Computed values

At the DFT-r2SCAN level, the (001) surface of RbMgPO4 [Pnma] (ending in O over Rb) shows a filled surface-state level above Ev of 0.27 eV and an isotropic surface stress f (tensile positive) of 0.9 N/m. At the DFT-r2SCAN level, the (1 3 0) orthorhombic MgGaF5 surface [C2221] (F-terminated, with F and Ga beneath) shows a filled surface-state level above Ev of 1.51 eV and an isotropic surface stress f (tensile positive) of 0.3 N/m. At the DFT-r2SCAN level, the (1 0 -3) monoclinic Ca4Ta2O9 surface [P21/c] (Ca2Ta2O5-terminated, with O beneath) shows a filled surface-state level above Ev of 0.54 eV and an isotropic surface stress f (tensile positive) of 0.1 N/m. According to DFT-r2SCAN, the (21-34) rhombohedral Y6MoO12 surface [R-3] (Y6MoO12-terminated, with Y6MoO12 beneath) has a filled surface-state level above Ev of 0.90 eV and an isotropic surface stress f (tensile positive) of 0.4 N/m.